Si(111) with one H bonded to every outermost Si atom, etch step (*Si)SiH3 + HF(g) → *SiH + SiH3F(g) (HF breaking the last Si-Si back bond), 1.15 nm^2 surface supercell by rev-vdW-DF2//r²SCAN+rVV10 (remark: r2SCAN+rVV10 missed its lab check on barriers) -> Ea from the adsorbed state 1.41 eV, transition-state energy vs. reactants at infinite separation 1.27 eV, reverse reaction barrier with the products still adsorbed 2.25 eV
amorphous SiO2 slab terminated with OH at an areal density of 4.1 nm⁻², etch step (*O)2SiF2 + CF4(g) → (*O)SiF3 + *OCF3 (CF4 breaking the Si-O back bond; once the site has reacted with 1 HF), cleavage of the 1.61 Å bond of the Si initially coordinated by F at 1.57 and 1.58 Å and O at 1.60 and 1.61 Å, cell area 1.45 nm² by r²SCAN+rVV10 (remark: this method missed its lab check on barriers; one patch of a glass that a learned potential made; one site of one small amorphous model; the surface is metastable, as it has a lower form) -> Ea (from the adsorbed state) 2.90 eV, relative TS energy (separated reactants = 0) 2.55 eV, reverse activation barrier 2.98 eV, overall reaction barrier, taken as the greatest climb from any state to one after it 2.90 eV
a-Ta2O5 slab with 4.7 surface OH per nm², reaction Ru(acac)3 → Ru(acac)2* + acac* (Ru(acac)3 = tris(acetylacetonato)ruthenium), simulation cell cross-section 1.27 nm² by rev-vdW-DF2//r²SCAN+rVV10 (remark: r2SCAN+rVV10 missed its lab check on barriers; a lower path may exist; crowded by its periodic images; one patch of a glass that a learned potential made; other bonds change too; the saddle may be that of another motion; the slab has a lower form) -> activation barrier relative to the adsorbed state 2.42 eV, ETS − E(separated reactants) 0.75 eV